DFT results

Li1 O8 (Cm, no. 8) | r²SCAN | unit-cell parameter a 7.893 Å | unit cell dimension b 5.928 Å | c 4.929 Å | D_calc 2.442 g/cm^3 | mean nearest-neighbor separation 1.329 Å | conventional unit cell angle β 127.3 degrees
Ge4 Ni4 Zr3 (Immm, no. 71), (001)-plane biaxial strain: -1.2% | r²SCAN | unit-cell parameter a 3.871 Å | unit cell dimension b 6.422 Å | c 13.04 Å | D_calc 8.189 g/cm^3 | mean nearest-neighbor separation 2.485 Å | shortest Ge–X distance (X in the first shell) 2.371 Å